First-principles data

crystal, system, method, remark, result
the reaction SiHOH* → SiOH* + H* on Ru(0001), -, r²SCAN+rVV10//rev-vdW-DF2, the same calculation in rev-vdW-DF2 missed its lab check; a bond is so stretched that an adsorbate may be little more than its pieces; no saddle was found on the path, energy of the highest point on the proposed path relative to the adsorbed reactant 0.00 eV
the reaction Al(C2H5)Cl* → Al(C2H5)* + Cl* on Al/Ni-terminated NiAl(110), -, rev-vdW-DF2, this method missed its lab check; no saddle was found on the path, energy of the highest point on the proposed path relative to the adsorbed reactant 0.44 eV
dissociation of adsorbed SiH(CH₃)₂ into adsorbed Si(CH₃)₂ and H on Ir(111), -, rev-vdW-DF2, this method missed its lab check; no saddle was found on the path, energy of the highest point on the proposed path relative to the adsorbed reactant 0.00 eV
surface reaction SiH₄_ads → SiH₃_ads + H_ads on Mo(110) with 1.7 × 10¹⁴ cm⁻² of preadsorbed (CH₃)₃CN, 1.75 nm² cell, RPBE//rev-vdW-DF2, an adsorbed state may be short-lived; it may split as it lands; no saddle was found on the path; the top lies below the separated reactants or products, energy of the highest point on the proposed path relative to the adsorbed reactant -0.01 eV
bromine transfer from adsorbed Ta(NH₂)Br₅ to the N-terminated ε-TaN(101̄1) surface to form adsorbed Ta(NH₂)Br₄, -, r²SCAN+rVV10//rev-vdW-DF2, "the same calculation in rev-vdW-DF2 missed its lab check; no saddle, as the path falls straight to the products; a reactant or product has no intact minimum; further bonds break past the saddle", energy of the highest point on the proposed path relative to the adsorbed reactant 0.02 eV
reaction Al(C2H5)2(Cp)* → Al(C2H5)2* + (Cp)* on Al-terminated γ-TiAl(110), -, optB88-vdW//rev-vdW-DF2, the same calculation in rev-vdW-DF2 missed its lab check; no saddle was found on the path; a reactant or product has no intact minimum; further bonds break past the saddle, "energy of the highest point on the proposed path relative to the adsorbed reactant 0.23 eV; highest energy on the proposed pathway, relative to the vapour-phase reactant -0.96 eV"
"loss of the cyclo-CCHCHCHCH ligand from Rh(cyclo-CCHCHCHCH)(CH₂CHCHCH₂)* to the Rh(211) surface, leaving Rh(CH₂CHCHCH₂)*", -, RPBE//rev-vdW-DF2, "no saddle, and the path may rise further", energy of the highest point on the proposed path relative to the adsorbed reactant 0.48 eV